Calculated properties

We ran r2SCAN meta-GGA on Au on Ti's site in TiSi2 [Cmcm] and found that its QTAIM atomic charge q(Au) is -1.12 e, its Au magnetic moment is 0 Bohr magnetons, its relaxation volume is 12.0 Å^3, its shortest Au-Si interatomic distance is 2.34 Å and its shortest Au-Ti interatomic distance is 2.95 Å.
We ran HSE06 on r2SCAN geometries on S_C at the Si core of the 90° Shockley partial dislocation in SiC [F-43m] (Burgers vector 1/6⟨112⟩, line along ⟨110⟩, glide plane (111), core structure: glide set, with the double-period reconstruction, one defect per 12.3 Å of line) (remark: the same calculation in r2SCAN missed its lab check in Si) and found that its defect–dislocation interaction energy, attraction counted as positive, Fermi energy 0.64 eV above the valence band edge is 1.21 eV and its defect–dislocation interaction energy, attraction counted as positive, Fermi energy 2.23 eV above the valence band edge is 1.22 eV.
When Sc migration by the vacancy mechanism in TiAl3 [I4/mmm] (on Al's site, paired with a vacancy of Al) is calculated with r2SCAN meta-GGA (remark: not checked against measurements; an upper bound; activation energies built on it missed their lab check), the in-plane migration barrier, (001) plane is 1.95 eV, the upper bound on the 3D migration barrier is 2.53 eV and the E<sub>saddle</sub>,max (solute hops) − E<sub>min</sub> (solute–vacancy pair) is 0.95 eV.
When (CH<sub>3</sub>)<sub>3</sub>CNH<sub>2</sub>* → CH<sub>3</sub>C(CH<sub>2</sub>)(CH<sub>3</sub>)NH<sub>2</sub>* + H* on Ru(0001) precovered with 11.8 F/nm² (in-plane cell area 1.02 nm²) is calculated with RPBE//rev-vdW-DF2 (remark: the barrier may be too high, as the path starts above the reactants' lowest state), the activation barrier relative to the adsorbed reactant is 2.12 eV and the difference in gas-referenced transition-state energy between the covered and clean surfaces (covered − clean) is 1.04 eV.
When an ordered monolayer of the phosphonic acid C12H11O3P (R-PO(OH)2 → RPO3H* + H*, R = biphenyl-4-yl, H* on a surface anion) on bare wurtzite ZnO(10-10) is calculated with optB88-vdW on rev-vdW-DF2 geometries (remark: this kind of calculation missed its lab check; at one density or more, protons moved, so the layer isn't quite the equation's product), the molecular areal density of lowest energy per molecule (candidates 2.39, 2.98 and 3.98) is 2.98 molecules/nm².
We ran transition-state theory on r2SCAN+rVV10 on a single adatom of Fe at a step of type A (square microfacet) on Ag(111) (remark: this method missed its lab check on barriers) and found that its ledge-diffusion hop rate per path along the step bottom at 25 °C is 4.1e+06 s⁻¹, its ledge-diffusion hop rate per path along the step bottom at 100 °C is 6.3e+07 s⁻¹, its ledge-diffusion hop rate per path along the step bottom at 250 °C is 1.4e+09 s⁻¹ and its ledge-diffusion hop rate per path along the step bottom at 400 °C is 8.2e+09 s⁻¹.
We ran HISS on the Te-O pair (Te<sub>Si</sub>–O<sub>i</sub>) in diamond cubic Si (total magnetic moment 0 μB for q = +2 and 1 μB for q = +1) (remark: such values missed their lab check) and found that its photon energy of vertical emission on electron capture at charge +2, if radiative is 0.34 eV, its vertical absorption energy for exciting an electron from the defect at charge +1 to the conduction band is 0.41 eV, its vertical emission energy for radiative hole capture at charge state +1 is 1.01 eV and its E<sub>abs</sub> for hole photoemission to the valence band from q = +2 (vertical) is 1.09 eV.
When Pt incorporated on the Ni sublattice in Ni<sub>3</sub>Si [Pm-3m] is calculated with r2SCAN meta-GGA, the QTAIM atomic charge q(Pt) is -1.09 e, the Pt magnetic moment is 0.01 Bohr magnetons, the relaxation volume is 6.4 Å^3, the shortest Pt-Si interatomic distance is 2.52 Å and the shortest Pt-Ni interatomic distance is 2.52 Å.
When the dissociation of adsorbed CHCHCCH(O)CH<sub>2</sub>CH<sub>2</sub>CC into adsorbed CCHCCH(O)CH<sub>2</sub>CH<sub>2</sub>CC and H on Ir(100) is calculated with rev-vdW-DF2, the length of the breaking C-H bond in the transition state is 1.49 Å, the transition-state imaginary-mode wavenumber with immobile slab atoms, sign dropped is 813 1/cm, the q<sub>ads</sub>(TS), net Bader charge is -1.27 e and the ZPE correction to E<sub>a</sub>,fwd is -0.14 eV.
We ran HSE06 on r2SCAN geometries on an H atom (neighbours Ga at 1.54 Å (which has 3 O), Ga at 2.08 Å (4 O); nearest O at 2.28 and 2.47 Å) at an O vacancy with one H 3.7 Å away (charge 0; as H on metal; the missing O was bonded to 3 Ga; the metals nearest to the vacant site are Ga at 1.7 Å, In at 2.2 Å, In at 2.3 Å, In at 3.0 Å and Ga at 3.4 Å) in a-InGaO (In:Ga = 1:2) (remark: a learned potential made the glass; this form is never the stable one in HSE06) and found that its s-like net spin within the atom's PAW radius is 0.002 electrons.
We ran harmonic transition-state theory on rev-vdW-DF2 on the reaction Mo(PhMe)2* + O* → Mo(cyclo[C(CH2)CHCHCHCHCH])(PhMe)* + OH* on Mo(110) precovered with 9.1 O per nm² (1.75 nm² cell) (remark: this method missed its lab check on clean surfaces' barriers; includes a transfer of charge that depends on the cell, and is probably overstated; the barrier may be too high, as the path starts above the reactants' lowest state; may be too fast, as any rise to the separated fragments isn't counted) and found that its log10 of the forward reaction rate per site in s⁻¹ at unit coverages and 200 °C is -4.1, its log10 of the forward reaction rate per site in s⁻¹ at unit coverages and 300 °C is -1.3 and its log10 of the forward reaction rate per site in s⁻¹ at unit coverages and 400 °C is 0.6.
When a Ga atom (bonded to 4 O; 3.82 Å from the defect) at interstitial H (charge -1; as H on metal; nearest metals In at 1.9 Å, In at 2.0 Å, In at 2.3 Å, Ga at 3.2 Å and In at 3.3 Å) in a-InGaO (In:Ga = 2:1) is calculated with r2SCAN meta-GGA (remark: not checked against measurements; a learned potential made the glass; usually not the lowest form at this charge; without the cell's charged background, about 0.2 eV higher per unit of positive charge; with the core hole its sign may differ), the Ga 1s binding energy shift in the initial-state approximation, relative to the Ga mean in the pristine film is -0.30 eV and the initial-state Ga 1s core-level shift (CLS) from the same atom's binding energy in the pristine structure is -0.11 eV.
When Se incorporated on the O sublattice in HfO<sub>2</sub> [P4<sub>2</sub>/nmc] is calculated with r2SCAN meta-GGA (remark: this charge state isn't settled), the d<sub>min</sub>(Se–Hf), q = -2 is 2.48 Å, the off-centre displacement of the Se atom at charge -2 is 0.35 Å, the d<sub>min</sub>(Se–Hf), q = -3 is 2.52 Å and the off-centre displacement of the Se atom at charge -3 is 0.35 Å.
We ran rev-vdW-DF2//r2SCAN+rVV10 on BCl<sub>3</sub> adsorbed on GaN(10-10) with one OH on each top Ga and one H on each top N (coverage 1.01 per nm², reacted: split into BOHCl2 (with OH from the surface, unbound) and Cl (on Ga), 1 B-Cl bond opened) (remark: not checked against measurements; other products may be lower) and found that its reactive adsorption energy from the gas (negative if exothermic) is -1.77 eV.
When SrF<sub>2</sub> [Fm-3m] (cubic fluorite phase, [100] tensile loading, zero lateral and shear stresses) is calculated with HSE06 on r2SCAN geometries (remark: past the first instability in r2SCAN; on a coarse k-mesh that may miss the band edges), the E<sub>g</sub> at σ<sub>max</sub>(r2SCAN) is 4.04 eV.
We ran DD-PBE0 on HSE06 geometries on Ir on In's site in bixbyite In2O3 [Ia-3] (charge +3, spin 3/2, on the In site with 6 O at a mean 2.18 Å, about S6 symmetry, nucleus: In with 6 O at 2.09 to 2.38 Å, 3.4 Å from the atom with the most spin, mean of 6 alike) (remark: the sign means little, as η is near 1) and found that its ¹¹⁵In nuclear quadrupole coupling constant is 206 MHz.
When an N atom (in C4H12NSi; bonded to 2 C and Si) of the adsorbed product of the step O-H* + SiH2(NEt2)2 → O-SiH2(NEt2)* + HNEt2 on OH-terminated anatase TiO<sub>2</sub>(001) (4.7 terminal OH nm⁻²) (0.78 nm⁻² coverage) is calculated with HSE06 ΔSCF on r2SCAN+rVV10 geometries (remark: its lab check passed, but had no case like this; the real surface's full reconstruction is left out; the product may have lower forms), the N 1s core ionization energy (relative to the vacuum level of the surface with no adsorbate, calibrated using one experimental peak) is 403.40 eV.
We ran ωB97X-D3(BJ) on the reactant complex of the gas-phase protolysis MoCl5 + CH3CH2OH → Mo(CH3CH2O)Cl4 + HCl (doublet) and found that its molar entropy at 298 K and 1 bar referenced to the isolated reactants is -165.8 J/(mol K), its Hirshfeld partial charge summed over the first reactant's atoms is -0.19 e and its fragment spin population of reactant 1 is 1.00.
We ran rev-vdW-DF2 on the reaction AlHI2* → AlHI* + I* on Al/Cu-terminated θ-CuAl2(101) and found that its length of the breaking Al-I bond in the transition state is 3.08 Å, its transition-state imaginary-mode wavenumber with immobile slab atoms, sign dropped is 23 1/cm, its q<sub>ads</sub>(TS), net Bader charge is -0.22 e and its ZPE correction to E<sub>a</sub>,fwd is -0.01 eV.
When an In atom (neighbours O at 2.07, 2.07, 2.10 and 2.19 Å; H at 1.90 Å; nearest metal Ga at 3.29 Å; 1.9 Å from the defect) at an O vacancy holding two H (charge 0; as two H on metals; the missing O was bonded to 3 In and 1 Ga; nearest metals In at 1.9 Å, In at 2.1 Å, Ga at 2.4 Å, In at 2.5 Å and In at 3.9 Å) in amorphous In-Ga oxide (In:Ga = 1:1) is calculated with HSE06 on r2SCAN geometries (remark: such values missed their lab check, which had only other elements; a learned potential made the glass; the sign means little, as η is near 1), the ¹¹⁵In quadrupole coupling C_Q (eQV_zz/h) is -181 MHz and the η<sub>Q</sub> is 0.94.
When the F-H pair (F<sub>O</sub>–H<sub>i</sub>) in romarchite (SnO) (charge +2, C1 symmetry, local vibrational mode: the 3rd highest of 3, a bend or wag of H across its bond to O) is calculated with RPBE at r2SCAN's lattice, the harmonic wavenumber for a supercell of 72 lattice sites with single-k-point sampling is 769 1/cm.
When polar o-Hf<sub>0.75</sub>Zr<sub>0.25</sub>O<sub>2</sub> with 3.12% of the cations replaced by Si (σ = 0, Hf<sub>23</sub>Zr<sub>8</sub>SiO<sub>64</sub> SQS (one configuration), lowest path found for P reversal of 32 f.u., no constraint on the path) is calculated with r2SCAN+rVV10, the transition-state volume per cation is 33.35 Å^3 and the calculated VBM–CBM gap (at the transition state) is 4.75 eV.
When Mn on In's site in zinc-blende InSb [F-43m] is calculated with DD-RSH-CAM (remark: a further charge may be stable; this method missed its lab check), the maximum stable charge state is 0.00 e and the lowest stable charge state q is -1 e.
When the dissociation of adsorbed SiH<sub>2</sub>(CH<sub>3</sub>)<sub>2</sub> into adsorbed SiH(CH<sub>3</sub>)<sub>2</sub> and H on Ni(111) is calculated with rev-vdW-DF2 (remark: this method missed its lab check; it probably has a faster way to split; no saddle was found on the path), the E<sub>max</sub>(proposed path) − E(adsorbed reactant) is 0.00 eV and the E<sub>a</sub>,app along the proposed path (gas-phase reactant as reference) is -0.31 eV.
We ran r2SCAN on r2SCAN+rVV10 geometries on an O atom (in C2H6O2Sb; bonded to C and Sb; accepting an H bond from O) of the adsorbed product of the step O-Sb(OEt)2* + H2O → O-Sb(OH)(OEt)* + EtOH (earlier: Sb(OEt)3 binds at O-H and loses OEt as EtOH) on α-cristobalite SiO2(101) with 4.9 single silanols per nm² (coverage 0.61 per nm²) (remark: the product may have lower forms) and found that its ground-state q<sub>Bader</sub>(O) is -1.19 e.
We ran RPBE on Nb_1 on Rh(110) (remark: the same calculation in r2SCAN+rVV10 missed its lab check on barriers; the adatom is metastable, as it's lower once it enters or rearranges the surface) and found that its adatom migration barrier for hopping in the most favourable direction is 0.259 eV, its hopping diffusion barrier along the second easiest direction is 1.634 eV and its exchange diffusion barrier with a surface atom is 0.277 eV.
We ran DD-r2SCAN on the Fe-S pair (Fe<sub>Ga</sub>–S<sub>O</sub>) in beta-Ga<sub>2</sub>O<sub>3</sub> (most stable geometry for each charge state) (remark: the supercell may bias an open shell's anisotropy; not checked against measurements) and found that its lowest principal value of the defect elastic dipole, q = -1, Fermi energy at the valence-band maximum (expansion positive) is 15.4 eV, its middle eigenvalue of the elastic dipole tensor, charge state -1, E<sub>F</sub> at the valence band maximum (positive for lattice expansion) is 20.0 eV and its maximum eigenvalue of the elastic dipole tensor P<sub>ij</sub> for q = -1 and E<sub>F</sub> = E<sub>VBM</sub> (positive = expansive) is 24.0 eV.
When the polar Pca2₁ phase of Hf<sub>0.5</sub>Zr<sub>0.5</sub>O<sub>2</sub> with 6.25 cat.% Zn and 6.25 cat.% W (σ = 0, Hf<sub>14</sub>Zr<sub>14</sub>Zn<sub>2</sub>W<sub>2</sub>O<sub>64</sub> SQS (one configuration), lowest path found for P reversal of 32 f.u., no constraint on the path) is calculated with HSE06 on r2SCAN+rVV10 geometries, the calculated VBM–CBM gap (at the transition state) is 4.28 eV.
We ran ωB97X-D3(BJ) on gaseous SeH(OSiMe3)⁺ (doublet, cation of: hydrido(trimethylsiloxo)selenium) and found that its Hirshfeld charge q(Se) is 0.59 e, its Hirshfeld charge on the terminal H atom bonded to the central Se is 0.11 e, its Hirshfeld group charge on the trimethylsiloxy ligand is 0.29 e, its Hirshfeld spin population on the Se atom is 0.68, its Hirshfeld spin density on the terminal H of the central Se atom is 0.01 and its Hirshfeld spin population on the trimethylsiloxo ligand is 0.31.
We ran r2SCAN+rVV10 on trimethylindium (TMI) on pristine RuO<sub>2</sub>(110) (molecularly adsorbed at 0.85 per nm²) (remark: the slab's magnetism is unchecked; the slab's magnetism is probably much exaggerated; at best metastable, as a reacted form is lower in r2SCAN+rVV10) and found that its deformation energy of the surface is 0.12 eV, its molecular deformation energy on adsorption is 0.46 eV, its interaction energy (E<sub>int</sub>) of the distorted fragments, adsorbate and surface is -2.05 eV and its non-local van der Waals contribution to the adsorption energy is -0.52 eV.
When an O atom (bonded to 1 In, 2 Ga and 1 Zn at 1.88 to 2.35 Å) in amorphous oxide with a metal composition of In:Ga:Zn = 1:4:1 (melt-quench model no. 6, without defects) is calculated with HSE06 on r2SCAN geometries (remark: such values missed their lab check; a learned potential made the glass), the ¹⁷O QCC (C_Q) is 2.20 MHz.
We ran transition-state theory on rev-vdW-DF2 with r2SCAN+rVV10's prefactor on a single Au atom adsorbed on monolayer 1T-HfSe<sub>2</sub> (remark: the same calculation in r2SCAN+rVV10 missed its lab check on barriers) and found that its hopping rate per path in the easiest direction at 25 °C is 5.7e+09 s⁻¹, its hopping rate per path in the easiest direction at 100 °C is 1.9e+10 s⁻¹ and its hopping rate per path in the easiest direction at 250 °C is 7.5e+10 s⁻¹.